When a small hole polaron in Ag₂Al₂SeS₃ (No. 5) is calculated with r2SCAN (remark: no self-trapped carrier was found), the self-trapping energy is 0.00 eV.